1. Ti$_{2}$IrGe$_{2}$ (#128), neutral hydrogen interstitial defect, 40-atom host supercell: HSE near-Fermi-level density of states (DOS, window half-width ≈ 0.4 eV) 0.478 states/eV per atom
2. Ni$_{2}$In$_{3}$ (#164), lithium incorporated on the nickel sublattice, 1 out of 12: HSE near-Fermi-level density of states (DOS, window half-width ≈ 0.4 eV) 0.260 states/eV per atom
3. TaW5Mo2 (I4/mmm), neutral Ta vacancy, 32-atom cell: r²SCAN near-Fermi-level density of states (DOS, window half-width ≈ 0.4 eV) 0.500 states/eV per atom
4. Zr$_{5}$Si$_{4}$ (#193), germanium incorporated on the silicon sublattice (13-fold site), 1 out of 16: r²SCAN near-Fermi-level density of states (DOS, window half-width ≈ 0.4 eV) 0.480 states/eV per atom
5. TaPd$_{9}$Sb$_{2}$ (#123), zinc incorporated on the palladium sublattice (site 1 of 4), doped with 5.56% zinc: HSE near-Fermi-level density of states (DOS, window half-width ≈ 0.4 eV) 0.376 states/eV per atom
6. Sr$_{4}$Ag (#221): HSE near-Fermi-level density of states (DOS, window half-width ≈ 0.4 eV) 0.887 states/eV per atom
7. Y$_{4}$CNSe$_{2}$ (#10), boron incorporated on the nitrogen sublattice, 1 out of 4: GGA-PBEsol near-Fermi-level density of states (DOS, window half-width ≈ 0.4 eV) 0.199 states/eV per atom
8. NiAs-type PtSn (P63/mmc): r2SCAN+SOC near-Fermi-level density of states (DOS, window half-width ≈ 0.4 eV) 0.345 states/eV per atom
9. In$_{4}$PSb$_{3}$ (#160), neutral vacancy on the antimony sublattice (site 2 of 3), 32-atom host supercell: TM near-Fermi-level density of states (DOS, window half-width ≈ 0.4 eV) 0.152 states/eV per atom
10. Ca$_{2}$In$_{8}$Sn (#65), scandium incorporated on the calcium sublattice, 1 out of 6: LDA near-Fermi-level density of states (DOS, window half-width ≈ 0.4 eV) 0.509 states/eV per atom
11. Nb$_{4}$WC$_{2}$N$_{3}$ (#187): HSE near-Fermi-level density of states (DOS, window half-width ≈ 0.4 eV) 0.256 states/eV per atom
12. D88 Ti$_{5}$Si$_{3}$, copper incorporated on the titanium sublattice (15-fold site), 1 out of 20: GGA-PBEsol near-Fermi-level density of states (DOS, window half-width ≈ 0.4 eV) 0.696 states/eV per atom